a mean-field microkinetic model on rev-vdW-DF2 (worse than guessing on published processes) predicts that thermal ALD of CuAl2 on Al/Cu-terminated θ-CuAl2(101) from [Cu(Me-amd)]2, then Al(CH3)3 (doses: 10 Pa for 2 s then 100 Pa for 10 s, with 5 s purges, Me-amd: N,N'-dimethylacetamidinate) (remark: this model missed its lab check; growth from the precursor alone may be false; the precursor already loosens a ligand as it lands; the model has no sink for the precursor's carbon, so any that stays limits growth; saturation is unsure, as dense layers rebuild the surface; unlimited, CVD-like growth from an endless supply of gas, off the film's composition, with solid C favoured; the amount may depend on the film's assumed reach; the co-reactant alone keeps depositing its own metal) has a net Al loading per cycle at T = 400 °C of 420 atoms/nm² and a net Cu loading per cycle at T = 400 °C of 59 atoms/nm².

a mean-field microkinetic model on r2SCAN+rVV10//rev-vdW-DF2 (worse than guessing on published processes) gives thermal ALD of Ni2Al3 on Al-terminated Ni2Al3(10-11) from Ni(tmeda)Cl2, then Al(N(CH3)2)3, then H2 (doses: 10 Pa for 2 s then 100 Pa for 10 s then 100 Pa for 10 s, with 5 s purges, tmeda: tetramethylethylenediamine) (remark: this model missed its lab check; the precursor already loosens a ligand as it lands; the model has no sink for the precursor's carbon, so any that stays limits growth; the precursor may be bound too weakly, as this method favours another spin; no growth of Ni2Al3, with solid AlN favoured; that may be false, as this functional puts deposition too far uphill) a net Al loading per cycle at T = 100 °C of 0.00 atoms/nm² and a net Ni loading per cycle at T = 100 °C of 0.0063 atoms/nm².

a mean-field microkinetic model on r2SCAN+rVV10//rev-vdW-DF2 (worse than guessing on published processes) predicts that thermal ALD of CuAl on Al/Cu-terminated η2-CuAl(001) (axes b < c < a) from Cu(hfac)(cod), then Al(CH3CH(CH2)CH3)3 (doses: 10 Pa for 2 s then 100 Pa for 10 s, with 5 s purges, cod: 1,5-cyclooctadiene, hfac: hexafluoroacetylacetonate) (remark: this model missed its lab check; the precursor already loosens a ligand as it lands; the model has no sink for the precursor's carbon, so any that stays limits growth; saturation is unsure, as dense layers rebuild the surface; no growth of CuAl, with solid Al2O3 favoured; that may be false, as this functional puts deposition too far uphill; the co-reactant alone keeps depositing its own metal) has a net Al loading per cycle at T = 100 °C of 0.00 atoms/nm², a net Cu loading per cycle at T = 100 °C of 0.00 atoms/nm², a net Al loading per cycle at T = 200 °C of 0.00 atoms/nm², a net Cu loading per cycle at T = 200 °C of 0.00 atoms/nm², a net Al loading per cycle at T = 300 °C of 0.028 atoms/nm² and a net Cu loading per cycle at T = 300 °C of 0.00 atoms/nm².

a mean-field microkinetic model on rev-vdW-DF2 (worse than guessing on published processes) predicts that thermal ALD of NiAl on Al-terminated NiAl(100) from Ni(CO)4, then AlH3(N(CH3)3) (doses: 10 Pa for 2 s then 100 Pa for 10 s, with 5 s purges) (remark: this model missed its lab check; growth from the precursor alone may be false; the model has no sink for the precursor's carbon, so any that stays limits growth; saturation is unsure, as dense layers rebuild the surface; the cycles deposit an excess of the co-reactant's metal, off the film's composition, with solid C favoured; the co-reactant alone keeps depositing its own metal) has a net Al loading per cycle at T = 100 °C of 640 atoms/nm² and a net Ni loading per cycle at T = 100 °C of 0.71 atoms/nm².